Simulation summary

the study of adsorption in HSE06+D4 (starting from r2SCAN's structures) predicts that the monoclinic Bi2 Pd3 Sr1(20-1) surface (C2/m) has a S adsorption energy (HSE06+D4) of -1.54 eV. the study of adsorption in HSE06+D4 (starting from r2SCAN's structures) predicts that the 3C-silicon carbide(110) surface (F-43m) has a S adsorption energy (HSE06+D4) of -1.72 eV. the study of adsorption in HSE06+D4 (starting from r2SCAN's structures) gives the monoclinic Ag9 Cu11(20-1) surface (Cm) (remark: on one of two sides that nearly tie) a S adsorption energy (HSE06+D4) of -1.53 eV. the study of adsorption in HSE06+D4 (starting from r2SCAN's structures) gives the tetragonal Cu2 P1 S4(112) surface (I-4) a S adsorption energy (HSE06+D4) of -0.31 eV. the study of adsorption in HSE06+D4 (starting from r2SCAN+rVV10's structures) gives the orthorhombic In1 La3 Te6(010) surface (Pnnm) a S adsorption energy (HSE06+D4) of -1.19 eV. the study of adsorption in HSE06+D4 (starting from r2SCAN's structures) predicts that the cubic Ag1 Cu4 Sm1(111) surface (F-43m) has a S adsorption energy (HSE06+D4) of -3.10 eV. the study of adsorption in HSE06+D4 (starting from r2SCAN+rVV10's structures) predicts that the tetragonal germanium ditelluride(100) surface (I-42d) has a S adsorption energy (HSE06+D4) of 0.00 eV. the study of adsorption in HSE06+D4 (starting from r2SCAN's structures) gives the monoclinic Cu2 In2 S5 Zn1(010) surface (Cm) (slab: large) a S adsorption energy (HSE06+D4) of 0.28 eV. the study of adsorption in HSE06+D4 (starting from r2SCAN's structures) predicts that the stannite copper zinc germanium sulfide(001) surface has a S adsorption energy (HSE06+D4) of 1.08 eV. the study of adsorption in HSE06+D4 (starting from r2SCAN's structures) predicts that the tetragonal In1 La2 Pd2(001) surface (P4/mbm) has a S adsorption energy (HSE06+D4) of -3.828 eV.